Mn-Pd-Zn compound Mn2PdZn [P4/mmm] by RPBE (remark: not the ground state) => density of states within about 0.2 eV of the Fermi level 0.579 states/eV per atom, mean Fermi velocity 4.900 10⁵ m/s, spin polarisation near the Fermi level -37.09 %, largest spin moment on one atom 3.701 μB
PdNi3Ge2Si2 [Pm], +2% biaxial strain in the (001) plane by GGA-PBE => density of states within about 0.2 eV of the Fermi level 0.298 states/eV per atom, energy relative to the unstrained cell 6.017 meV/atom, mean in-plane stress, positive in tension 3.620 GPa
Cu-Sn compound Cu3Sn [P63/mmc] by GGA-PBEsol (remark: doubtful) => density of states within about 0.2 eV of the Fermi level 0.290 states/eV per atom
V-Pt-Ni compound VPtNi [Imm2], uniaxial ε_[100] = +2%, ε_⊥ = 0 by SCAN => density of states within about 0.2 eV of the Fermi level 0.774 states/eV per atom, mean Fermi velocity 3.564 10⁵ m/s
manganese sulfide (MnS) [Fm-3m], 2 GPa by DFT-LDA => density of states within about 0.2 eV of the Fermi level 0.720 states/eV per atom, mean Fermi velocity 5.499 10⁵ m/s, spin polarisation near the Fermi level -28.25 %, largest spin moment on one atom 3.717 μB; vs lab value: MnS (α, Fm-3m) at ambient pressure: ordered moment 5 μB (for Mn, 4.2 K)
sodium lithium gold germanide (NaLiAu2Ge2) [Imm2], +2.4% biaxial strain parallel to (100) by GGA-PBEsol => density of states within about 0.2 eV of the Fermi level 0.258 states/eV per atom, energy relative to the unstrained cell 4.222 meV/atom, mean in-plane stress, positive in tension 1.546 GPa
GeSi2C2 [R3m], 1 GPa by rev-vdW-DF2 => density of states within about 0.2 eV of the Fermi level 0.223 states/eV per atom
Fe-Pt-Ni compound FePtNi2 [Pmm2] by GGA-PBE => density of states within about 0.2 eV of the Fermi level 0.842 states/eV per atom, spin polarisation near the Fermi level -58.21 %, largest spin moment on one atom 3.056 μB
bismuth ruthenium oxide (BiRuO3) [R3c] by PW91 => density of states within about 0.2 eV of the Fermi level 0.621 states/eV per atom
Ti-Cu-Al compound Ti2CuAl [Pmmm] by revTPSS => density of states within about 0.2 eV of the Fermi level 0.992 states/eV per atom
TiWNi2Si4 [P2/m], at 4 GPa by GGA-PBEsol => density of states within about 0.2 eV of the Fermi level 0.463 states/eV per atom
Ru-Co compound Ru3Co [Pmm2] by GGA-PBEsol => density of states within about 0.2 eV of the Fermi level 1.040 states/eV per atom, mean Fermi velocity 3.623 10⁵ m/s, spin polarisation near the Fermi level 2.88 %, largest spin moment on one atom 0.450 μB
Hf-Ni-Sn compound Hf2Ni2Sn [P4/mbm], -0.5% uniaxial deformation along [001] by GGA-PBE => density of states within about 0.2 eV of the Fermi level 0.441 states/eV per atom, energy relative to the unstrained cell 0.168 meV/atom, uniaxial stress, positive in tension -0.591 GPa
Fe-Co-Ni compound FeCoNi2 [R-3m], -0.5% biaxial strain parallel to (0001) by AM05 => density of states within about 0.2 eV of the Fermi level 1.054 states/eV per atom, mean Fermi velocity 3.042 10⁵ m/s, spin polarisation near the Fermi level -62.73 %, largest spin moment on one atom 2.336 μB, energy relative to the unstrained cell 0.831 meV/atom, mean in-plane stress, positive in tension -2.456 GPa
hafnium tungsten silicide (Hf4WSi5) [R-3m] by PW91 => density of states within about 0.2 eV of the Fermi level 0.283 states/eV per atom
Ta2WS6 [Cm] by DFT-LDA => density of states within about 0.2 eV of the Fermi level 0.539 states/eV per atom